According to r²SCAN+rVV10 with HSE06 band edges, the Nb5Se4 (110)/BaHCl (101) interface (remark: this method failed a lab check: a barrier's change between two metals on one substrate) has an n-type SBH of 1.35 eV and a p-type SBH of 3.08 eV. According to r²SCAN+rVV10 with HSE06 band edges, BaTe (100) covered by Cs2HgO2 (001) has a ΔE_v (Cs2HgO2 relative to BaTe) of -0.624 eV and a ΔE_c (Cs2HgO2 relative to BaTe) of 0.740 eV. According to r²SCAN+rVV10, AgAlS2 (101) covered by Sr2NBr (10-14) has a work of interfacial separation of 0.892 J m⁻², a shortest distance across the interface of 2.09 Å and an interface dipole barrier of -1.43 eV. According to r²SCAN+rVV10, monoclinic Ga2O3 (100) covered by Ba2PbO4 (001) has a work of interfacial separation of 0.895 J m⁻², a shortest distance across the interface of 1.94 Å and an interface dipole barrier of -2.50 eV. At the r²SCAN+rVV10 with HSE06 band edges level, the monoclinic MoO2 (010)/LiRhO2 (10-14) interface (remark: this method failed a lab check: a barrier's change between two metals on one substrate) shows an n-type SBH of 2.24 eV and a p-type SBH of 1.14 eV. According to DFT-r2SCAN, LuZr (P-6m2, no. 187) has a bulk elastic modulus of 70 GPa. At the HSE06 with r²SCAN's spin-orbit shift level, ZrNBr/MoS2 bilayer shows a calculated energy gap of MoS2 of 2.07 eV and a calculated energy gap of ZrNBr of 2.58 eV. At the r²SCAN with HSE06 band edges level, YSi3 on amorphous HfO2 (remark: a learned potential made the glass; doubtful) shows a p-type SBH of 4.34 eV. At the r²SCAN+rVV10 level, the Co (10-10)/ML WSSe (S side down) junction shows an unrelaxed work of separation W_sep of 1.10 J m⁻², an interlayer distance of 2.08 Å, a work function Φ of the contact of 4.83 eV and a VL shift on addition of the two-dimensional layer of -0.953 eV. At the r²SCAN+rVV10 level, Pmc21 AlInN2(100) [wurtzite (11-20)] on I41/a BaWO4(001) shows a work of interfacial separation of 1.91 J m⁻², a shortest distance across the interface of 1.85 Å and an interface dipole barrier of 1.23 eV. According to r²SCAN+rVV10, rhombohedral Ga2O3 (0001) covered by Pt (111) (remark: this method failed a lab check: work of separation) has a work of interfacial separation of 1.58 J m⁻². At the DFT-r2SCAN level, PbBi2Nb2O9 (Cmc21) shows a formation energy from the elements of -2.17 eV/atom.